At the LAK on r2SCAN geometries level, an O atom (bonded to 1 In, 1 Ga and 1 Zn; 3.57 Å from the defect) at interstitial H (charge +1; as a hydroxyl; nearest metals In at 2.7 Å, In at 2.8 Å, Zn at 2.9 Å, Zn at 2.9 Å and Ga at 3.1 Å) in amorphous indium gallium zinc oxide with an atomic ratio of In:Ga:Zn = 1:1:2 (remark: such values missed their lab check; a learned potential made the glass) shows a ¹⁷O quadrupole coupling C_Q (eQV_zz/h) of 3.59 MHz. According to optB86b-vdW, MoSSe bilayer sliding from AbA BcB to AbA CaC stacking, lower layer S-Mo-Se and upper layer Se-Mo-S from the bottom (anion sites in capitals, lowest plane first, at a biaxial strain of +4%) (remark: not checked against measurements; sensitive to the choice of valence shells) has an interlayer binding energy per unit area of 24.25 meV Å⁻², an interlayer sliding barrier of 17.97 meV per unit cell, an interlayer sliding barrier per unit area of 1.845 meV Å⁻² and a maximum shear stress along the interlayer sliding path of 482 MPa. According to RPBE ΔSCF on r2SCAN+rVV10 geometries, a Mo atom (in C5MoO5; bonded to 5 C, and to 3 Co of the surface) of the adsorbed product of the step Mo(CO)6 → Mo(CO)5* + CO* on clean Co(0001) (1.19 nm⁻² coverage) (remark: not checked against measurements; the product may have lower forms; less sure for a transition metal in a compound) has a Mo 3d5/2 core-level shift vs. Mo bonded to 6 C in gaseous molybdenum hexacarbonyl (adsorbate-free surface work function added) of -2.26 eV. At the r2SCAN+rVV10 level, the etch step (*Ge)2SiCl2 + Cl(g) → (*Ge)SiCl3 + *Ge• (Cl• breaking the Si-Ge back bond, from the Si side; once the site has reacted with 1 Cl2) on Si0.5Ge0.5(100)-2×1 capped with one Cl per dimer atom (site with one Si atom initially bonded to two Cl (2.03, 2.09 Å) and two Ge (2.37, 2.43 Å), 1.22 nm² surface cell) (remark: this method missed its lab check on barriers; a higher saddle may lie on the way; includes the strain of a crowded layer; one random arrangement of the alloy; semilocal DFT tends to lower or remove radicals' barriers; the path was followed in a higher electronic state; the saddle covers only a later part of the step; the saddle may be that of another motion; without the halogen atom's spin-orbit coupling) shows a TS energy relative to separated reactants of -0.41 eV. At the TASK level, interstitial C near the interface of SiO2 on the polar faces of 4H-SiC (2.1 Å into the amorphous SiO2 from interface 1, the Si face, (0001), of 4H-SiC against SiO2, bonded to 1 O at charge +2, bonded to 1 H + 1 O + 1 Si at charge -1) (remark: one site in one model; its rebonding leaves an atom further out short of a bond; the defect moves or rebonds away from this site; its depth differs with its charge; the same calculation in HSE06 missed its lab check) shows a disproportionation energy U_eff for 2 D^q → D^(q+1) + D^(q−1), q = +1 of -1.41 eV. According to DFT-r2SCAN, an O atom (bonded to 2 In and 1 Ga; 2.58 Å from the defect) at an O vacancy holding one H (charge -1; as H on metal; the missing O was bonded to 2 In and 1 Ga; nearest metals Ga at 1.5 Å, In at 1.8 Å, In at 2.3 Å, Ga at 3.0 Å and Ga at 3.3 Å) in amorphous ternary oxide containing indium and gallium in a mole ratio of 1 to 1 (remark: not checked against measurements; a learned potential made the glass; it may ionize in a larger cell; metals trap two of the electrons, and in HSE06 such forms are almost never as stable as charge +1; without the cell's charged background, about 0.2 eV higher per unit of positive charge; with the core hole its sign may differ) has an O 1s binding energy shift in the initial-state approximation, relative to the O mean in the pristine film of -0.62 eV and an initial-state ΔBE(O 1s) vs. the same atom without the defect of -0.33 eV. At the r2SCAN on HSE06 geometries level, an osmium-for-titanium substitution (OsTi) in rutile titanium dioxide in P4_2/mnm (charge -1, spin 1/2, about C2h symmetry, nucleus: O with 3 Ti at 1.95 to 1.96 Å, 4.09 Å from the atom with the most spin, mean of 4 alike) shows a ¹⁷O quadrupolar coupling constant CQ of 1.36 MHz and an atomic spin population (Voronoi partitioning) of 0.002 electrons. According to harmonic transition-state theory on r2SCAN+rVV10//rev-vdW-DF2, the reaction CHOH* → HCO* + H* on Rh(100) (remark: the same calculation in rev-vdW-DF2 missed its lab check on barriers; further bonds break past the saddle) has a log10(kf/s⁻¹) at 200 °C of 8.9, a log10(kf/s⁻¹) at 300 °C of 9.7, a log10(kf/s⁻¹) at 400 °C of 10.2 and a log10 kb (s⁻¹ per site, unit coverages) at 300 °C of 1.5. At the B3LYP-D4/C-PCM level, the fifth transition state in the aqueous cleavage of the Si-N bond of Si(NH2)2(OH)-N(SiH3)2 (a cluster model of silicon nitride) by HF with HCl (3 further explicit waters, etchant at 1 mol/L, its parts already together, associative path; at this point: H transfer) shows a Si–N(leaving group) distance of 1.906 Å and an absolute value of the imaginary frequency of 796 1/cm. At the r2SCAN+rVV10 level, the reaction Si-H + H2S → Si-SH + H2 of one molecule with one Si-H bond in amorphous H12Si108 (a-Si:H, 10 at.% H) (at one 1.5 Å bond picked for a low product, with the attacked Si bonded to 1 H and 3 Si, and the leaving H to 1 Si, in the product) (remark: a learned potential made the glass) shows a net atomic charge on the attacked Si (Bader) of 0.57 e and a Bader charge on the S atom of the molecule of -0.63 e. According to HSE06 on r2SCAN geometries, an In atom (bonded to 5 O; 2.70 Å from the defect) at an O vacancy (charge +2; the missing O was bonded to 4 In; nearest metals In at 2.3 Å, In at 2.7 Å, In at 2.7 Å, In at 2.9 Å and In at 3.5 Å) in amorphous ternary oxide containing indium and zinc in a mole ratio of 5 to 1 (remark: such values missed their lab check, which had only other elements; a learned potential made the glass; includes a lasting rearrangement of the glass) has a ¹¹⁵In nuclear quadrupole coupling constant (C_Q) of 438 MHz. At the HISS + one-dimensional multiphonon theory with HSE06 coupling level, Au on In's site in bixbyite In2O3 in Ia-3 (on the In site with 6 O neighbours at a mean 2.18 Å, net spin 1 μB at charge +1 and 0 μB at charge 0, in a metastable form at charge 0) (remark: one charge is never the lowest (negative U); other routes probably dominate; such values missed their lab check badly, and real capture can be far faster) shows a direct nonradiative multiphonon electron capture cross section at room temperature, initial charge state +1 of 2.5e-15 cm².